{"compound": "SnGe3AsS2Cl", "space_group": "Pm", "system": "sheet, 1 layer", "method": "HSE06@PBE", "calculated band gap E_g [eV]": 0.6}
{"compound": "As₂Ga₃P", "space_group": "P3m1, trigonal", "method": "PBE0@PBE", "calculated band gap E_g [eV]": 2.4}
{"compound": "O₅TaV", "space_group": "Pmn2₁, orthorhombic", "system": "(100) surface, 9.4 Å film", "method": "DFT (PBE)", "calculated band gap E_g [eV]": 1.6}
{"compound": "Ta₂Ti", "space_group": "P3̄m1, trigonal", "system": "(0001) surface, 5.7 Å film", "method": "vdW-DF2", "calculated band gap E_g [eV]": 0.0}